bare (111) slab of bixbyite-phase Y2O3, surface Y atom (bonded to 5 O, and to Cl of the adsorbate; 1.1 Å below the adsorbate-free surface's top heavy atom; Y-O 2.17 to 2.31 Å, Y-adsorbate Cl 2.74 Å; one of 4 alike) beside reacted HfCl4 (split into Cl3Hf (on O and Y) and Cl (on Y)), adsorbed at a surface density of 0.52 × 10¹⁴ per cm² by PBEsol ΔSCF on r2SCAN+rVV10 geometries (remark: its lab check passed, but had no case like this; other products may be lower; less sure for a transition metal in a compound) -> Y 3d5/2 core-level shift with respect to the substrate line 0.07 eV